Simulation summary

When a Ga atom (bonded to 4 O; 3.19 Å from the defect) at interstitial H (charge -1; as H on metal; nearest metals In at 1.8 Å, Ga at 2.2 Å, Ga at 2.7 Å, Zn at 3.1 Å and In at 3.1 Å) in a-InGaZnO (In:Ga:Zn = 1:2:1) is calculated with LAK on r²SCAN geometries (remark: such values missed their lab check; a learned potential made the glass; usually not the lowest form at this charge), the ⁷¹Ga NMR quadrupolar coupling parameter C_Q is -18.0 MHz.
We ran scalar-relativistic LDA on the silicon–krypton neutral-atom pair in isolation (lowest electronic state found, relative to the separated-atom limit) (remark: not checked against measurements) and found that its interatomic potential energy U(r) at r = 1.8 Å is 4.045 eV, its interatomic potential energy U(r) at r = 2 Å is 1.547 eV, its interatomic potential energy U(r) at r = 2.2 Å is 0.415 eV, its interatomic potential energy U(r) at r = 2.4 Å is -0.076 eV, its interatomic potential energy U(r) at r = 2.6 Å is -0.259 eV and its interatomic potential energy U(r) at r = 2.8 Å is -0.294 eV.
We ran B3LYP-D4/C-PCM with no outer waters on [SnF₃(OH)]²⁻ in aqueous solution (see-saw coordination, S = 0 state) and found that its r(O–H) for the most positive H is 0.970 Å, its zero-point energy (ZPE) is 40.8 kJ/mol and its tin coordination number (CN) is 4.
When the second transition state in the aqueous cleavage of the Ge-Si bond of Ge(SiH3)(OH)2-SiH3 (a cluster model of SiGe) by F⁻ (1 further explicit water, etchant at 1 mol/L, associative path; at this point: Ge-Si breaks) is calculated with B3LYP-D4/C-PCM, the Ge(central)–Si(leaving) bond length is 3.361 Å and the magnitude of the unstable-mode frequency is 44 cm-1.
When the v_O–v_O center in monoclinic hafnia (P2₁/c) (charge -3, spin 1/2, on the O site with 4 Hf at a mean 2.20 Å and the O site with 4 Hf at a mean 2.20 Å, about Ci symmetry, nucleus: O with 4 Hf at 2.12 to 2.28 Å, 2.28 Å from the atom with the most spin, mean of 2 alike) is calculated with PBEsol on HSE06 geometries, the isotropic ¹⁷O HFCC is -1.53 MHz, the ¹⁷O axial hyperfine parameter b with A∥ = a + 2b is -1.69 MHz, the electric quadrupole interaction constant eQV_zz/h of O-17 is 0.54 MHz and the Voronoi atomic spin population ρ is 0.023 electrons.
When P at the Σ11(332)[11̄0] STGB in bcc Mo (interstitial occupancy, solute areal density of 1.07×10¹⁴ cm⁻²) is calculated with r2SCAN, the minimum P-Mo internuclear distance is 2.26 Å, the net Bader charge of the P solute atom is -1.11 e and the change in grain boundary normal expansion with respect to the clean boundary is 0.13 Å.
We ran ωB97M(2)//PBE0-D3(BJ) on the gas-phase reaction Zr(SiMe3)(OMe)3 → Zr(OMe)3 + SiMe3 (remark: not checked against measurements) and found that its bond dissociation enthalpy at 298 K is 243.2 kJ/mol.
When a Cl atom (bonded to 3 Cu of the surface) of reacted SiHCl3 (split into Cl2HSi (on Cu) and Cl (on Cu)) on uncovered (111) face of copper (adsorbed at a surface density of 1.14 × 10¹⁴ per cm²) is calculated with RPBE ΔSCF on r²SCAN+rVV10 geometries (remark: its lab check passed, but had no case like this; other products may be lower), the EB(Cl 2p3/2) (EF = 0, calibrated to one experimental line) is 198.29 eV.
We ran HSE06 on BaPdSi₃ (I4mm) (r2SCAN-relaxed structure) and found that its ballistic-limit conductance per cross-sectional area, current crossing the (001) plane is 0.339 ×10¹⁵ S/m², its ballistic-limit conductance per cross-sectional area, current crossing the (100) plane is 0.537 ×10¹⁵ S/m², its ballistic-limit conductance per cross-sectional area, current crossing the (110) plane is 0.544 ×10¹⁵ S/m², its ballistic-limit conductance per cross-sectional area, current crossing the (101) plane is 0.517 ×10¹⁵ S/m² and its ballistic-limit conductance per cross-sectional area, current crossing the (111) plane is 0.533 ×10¹⁵ S/m².
When gaseous SiClI (name: chloroiodosilylene) is calculated with ωB97M-V//ωB97X-D3(BJ), the ground-state spin multiplicity (2S + 1) is 1.
We ran r²SCAN+rVV10 on the reaction Si-O + NH3 → Si-NH2 + H-O of one molecule with one Si-O bond in organosilica glass (SiCOH) with Si:CH3 = 3:2 (model composition Si₂₇C₁₈O₄₅H₅₄) (at one 1.63 Å bond selected for a low product energy, attacked Si coordinated by 3 O and 1 C, leaving O by 2 Si, Si–O–Si angle 138°) (remark: barely checked against measurements; the glass is a bond-switching model; probably about 0.2 eV too low, to judge by coupled cluster on molecules) and found that its transition-state energy relative to the gas-phase molecule and pristine glass is 0.99 eV and its activation energy relative to the molecule's lowest-energy state next to the bond is 0.67 eV.
We ran PBEsol ΔSCF on r²SCAN+rVV10 geometries on a C atom (bonded to 3 F and C) of gaseous trifluoroacetylacetone (enol) (Htfac) (single molecule in vacuum) and found that its C 1s BE (vs. E_vac, one-point calibration to experiment) is 298.04 eV and its XPS chemical shift of C 1s vs. C bonded to 4 H in CH₄(g) is 7.20 eV.
When the Ptᵢ defect in α-quartz silica (spin-polarized, total moment 1 μB at charge state -1 and 0 μB at charge state -2, not the lowest-energy structure but a metastable one at charge state -2) is calculated with HSE06 + one-dimensional multiphonon theory (remark: one charge is never the lowest (negative U); the repulsion is overstated; such values missed their lab check badly, and real capture can be far faster), the direct multiphonon electron capture cross-section at 300 K, charge state -1 is 2.5e-18 cm², the direct multiphonon electron capture cross-section at 150 K, charge state -1 is 1.3e-19 cm², the direct multiphonon electron capture cross-section at 450 K, charge state -1 is 9.2e-18 cm², the Cn (300 K, direct multiphonon capture, defect charge q = -1 before capture) is 4.2e-11 cm³/s and the Ea of the electron capture cross section around 300 K, defect initially in charge state -1 is 0.09 eV.
When an O atom (bonded to 4 Zn; 2.98 Å from the defect) at interstitial H (charge +1; as a hydroxyl; nearest metals Zn at 2.4 Å, Zn at 2.4 Å, Zn at 2.5 Å, Zn at 2.7 Å and Zn at 2.8 Å) in a-InGaZnO (In:Ga:Zn = 1:1:4) is calculated with r2SCAN (remark: such values missed their lab check; a learned potential made the glass), the C_Q (e²qQ/h) of ¹⁷O is 1.64 MHz and the quadrupolar asymmetry is 0.60.
We ran HSE06 ΔSCF on r²SCAN geometries on the Zn_Y defect in cubic yttria (charge -1, on the Y site with 6 O at 2.28 Å, atom: Y with 6 O at 2.23 to 2.34 Å, 3.4 Å from the defect) (remark: such values missed their lab check, which had only other elements) and found that its Y 3d BE shift referenced to the same crystallographic site in the pristine host is -0.38 eV and its Y 3d BE shift referenced to the mean over Y sites in the pristine host is -0.40 eV.
When a Zn atom (bonded to 5 O; 3.48 Å from the defect) at interstitial H (charge +1; as a hydroxyl; nearest metals Zn at 2.5 Å, In at 2.8 Å, In at 2.8 Å, Ga at 3.0 Å and In at 3.1 Å) in melt-quenched amorphous InGaZnO₄ (quench rate 270 K/ps) is calculated with HSE06 on r²SCAN geometries (remark: such values missed their lab check; a learned potential made the glass), the QCC C_Q for Zn-67 is 32.6 MHz.